Calculations on hexagonal Ga₂S₃ (+2% biaxial strain parallel to (0001)) with r2SCAN yield an energy relative to the unstrained cell of 3.698 meV/atom and a mean in-plane stress, positive in tension of 1.265 GPa.

With r2SCAN+D3(BJ)-ATM, we obtain for FrRb₂TaO₄ (I-42m) (-1% biaxial strain parallel to (001)) an energy relative to the unstrained cell of 0.699 meV/atom and a mean in-plane stress, positive in tension of -0.459 GPa.

Calculations on BeZnSeTe (Pmm2) (uniaxial ε_[001] = +1.5%, ε_⊥ = 0) with PET-OMat-S+D3(BJ) (machine-learned potential) yield an energy relative to the unstrained cell of 1.429 meV/atom and a uniaxial stress, positive in tension of 1.365 GPa.

Calculations on Se₂S (C2) (-1.2% biaxial strain parallel to (010)) with r2SCAN+D3(BJ) yield an energy relative to the unstrained cell of 1.538 meV/atom and a mean in-plane stress, positive in tension of -0.755 GPa.

With GFN1-xTB (tight binding), we obtain for Pb₆SSe₅ (C2/m) (+1% (100) biaxial strain, out-of-plane dimension fixed) an energy relative to the unstrained cell of 3.203 meV/atom and a mean in-plane stress, positive in tension of 1.977 GPa.

Calculations on Ni₃AgN (Pm-3m) (+3% biaxial strain parallel to (001)) with HSE06 (remark: doubtful) yield an energy relative to the unstrained cell of 2.433 meV/atom and a mean in-plane stress, positive in tension of 2.966 GPa.

With r2SCAN, we obtain for 3R-AgGaO₂ (-2% biaxial strain parallel to (0001)) an energy relative to the unstrained cell of 10.52 meV/atom and a mean in-plane stress, positive in tension of -7.122 GPa.

With r2SCAN, we obtain for IrIn₆ (P4/mmm) (-3% biaxial strain parallel to (001)) (remark: doubtful) an energy relative to the unstrained cell of 10.49 meV/atom.

Calculations on AgAlS₂ (R-3m) (-1% biaxial strain parallel to (0001)) with r2SCAN yield an energy relative to the unstrained cell of 1.945 meV/atom and a mean in-plane stress, positive in tension of -1.560 GPa.

With r2SCAN, we obtain for CsAuCdSe₂ (Cmme) (-0.75% biaxial strain parallel to (001)) an energy relative to the unstrained cell of 0.278 meV/atom and a mean in-plane stress, positive in tension of -0.189 GPa.

Calculations on BeCd3S2Se2 (R3m) (+1% biaxial strain in the (10-10) plane) with r2SCAN yield an energy relative to the unstrained cell of 1.379 meV/atom and a mean in-plane stress, positive in tension of 0.915 GPa.

With PBEsol, we obtain for CsRbTe (P4/nmm) (-3% biaxial strain parallel to (001)) an energy relative to the unstrained cell of 6.396 meV/atom and a mean in-plane stress, positive in tension of -0.638 GPa.

With SevenNet-l3i5 (machine-learned potential), we obtain for zinc-blende Si₀.₅Ge₀.₅ (+1% biaxial strain parallel to (111)) an energy relative to the unstrained cell of 2.066 meV/atom and a mean in-plane stress, positive in tension of 1.493 GPa.

Calculations on PbO (Imm2) (+0.8% biaxial strain parallel to (001)) with r2SCAN yield an energy relative to the unstrained cell of 0.564 meV/atom and a mean in-plane stress, positive in tension of 0.635 GPa.

With r2SCAN+D3(BJ)-ATM+SOC, we obtain for RbCdCl3 (P63/mmc) (+1.5% biaxial strain in the (10-10) plane, other dimensions held) an energy relative to the unstrained cell of 1.753 meV/atom and a mean in-plane stress, positive in tension of 0.632 GPa.

Calculations on CdHg₂ZnTe₄ (P-4m2) (-2% biaxial strain parallel to (110)) with PBEsol yield an energy relative to the unstrained cell of 3.533 meV/atom and a mean in-plane stress, positive in tension of -0.910 GPa.

With r2SCAN+SOC, we obtain for KNa₂Au₃P₂ (R-3m) (+4.5% shear, axes [1-100] and [0001]) an energy relative to the unstrained cell of 2.635 meV/atom and a shear stress of 0.818 GPa.

Calculations on 8H-SiC (P63mc) (-0.5% biaxial strain in the (0001) plane) with PBEsol yield an energy relative to the unstrained cell of 1.002 meV/atom and a mean in-plane stress, positive in tension of -3.040 GPa.

Calculations on HfSeH₂ (R-3m) (-1% biaxial strain parallel to (0001)) with MACE-MPA-0+D3(BJ) (machine-learned potential) yield an energy relative to the unstrained cell of 2.233 meV/atom and a mean in-plane stress, positive in tension of -2.933 GPa.

With MACE-MPA-0 (machine-learned potential), we obtain for Sr₄SnTe₅ (I4/mmm) (-0.75% axial strain in the [001] direction) an energy relative to the unstrained cell of 0.554 meV/atom and a uniaxial stress, positive in tension of -0.647 GPa.

With PET-OMat-S+D3(BJ) (machine-learned potential), we obtain for Bi2S2Se (R-3m) (+1.6% uniaxial strain along [1-100], other dimensions held) an energy relative to the unstrained cell of 1.610 meV/atom and a uniaxial stress, positive in tension of 1.201 GPa.

Calculations on Ca₂In₃GaTe₈ (Pm) (+3.6% (010) biaxial strain, out-of-plane dimension fixed) with BLYP yield an energy relative to the unstrained cell of 11.34 meV/atom and a mean in-plane stress, positive in tension of 1.205 GPa.

With r2SCAN, we obtain for Zn₂Cd₃SSe₄ (Imm2) (+1.5% biaxial strain parallel to (001)) an energy relative to the unstrained cell of 1.966 meV/atom and a mean in-plane stress, positive in tension of 0.809 GPa.

With r2SCAN, we obtain for wurtzite ZnO (+0.5% axial strain in the [1-100] direction) an energy relative to the unstrained cell of 0.110 meV/atom and a uniaxial stress, positive in tension of 0.600 GPa.

Calculations on SrCaAu₂Ga₂ (P-3m1) (-1.5% axial strain in the [1-100] direction) with SevenNet-0 (machine-learned potential) yield an energy relative to the unstrained cell of 0.912 meV/atom and a uniaxial stress, positive in tension of -0.812 GPa.

With GFN1-xTB (tight binding), we obtain for ordered Ge₀.₂₅Si₀.₇₅ (Pmma) (+2% axial strain in the [100] direction) an energy relative to the unstrained cell of 3.146 meV/atom and a uniaxial stress, positive in tension of 2.215 GPa.

With PET-OMAD-S (machine-learned potential), we obtain for SnGeSi (P-3m1) (+4.5% biaxial strain in the (0001) plane, other dimensions held) an energy relative to the unstrained cell of 40.42 meV/atom and a mean in-plane stress, positive in tension of 5.118 GPa.

Calculations on ordered Ga₀.₂₅Al₀.₇₅N (R-3m) (-1.5% axial strain in the [1-100] direction) with PET-OMat-S (machine-learned potential) yield an energy relative to the unstrained cell of 2.879 meV/atom and a uniaxial stress, positive in tension of -7.136 GPa.

Calculations on CsAuF6 (R-3) (-3% biaxial strain in the (10-10) plane, other dimensions held) with PBEsol yield an energy relative to the unstrained cell of 3.417 meV/atom and a mean in-plane stress, positive in tension of -1.107 GPa.

Calculations on InGaSTe (Pm) (-2% biaxial strain in the (001) plane) with PBEsol yield an energy relative to the unstrained cell of 3.096 meV/atom and a mean in-plane stress, positive in tension of -0.995 GPa.

With PET-MAD-S 1.6 (machine-learned potential), we obtain for SrMgAl₄ (P6/mmm) (-1% axial strain in the [11-20] direction) an energy relative to the unstrained cell of 0.538 meV/atom and a uniaxial stress, positive in tension of -0.766 GPa.

Calculations on Mg₄ZnS₃Se₂ (R3m) (+1% biaxial strain parallel to (0001)) with PET-OMat-S (machine-learned potential) yield an energy relative to the unstrained cell of 1.433 meV/atom and a mean in-plane stress, positive in tension of 0.953 GPa.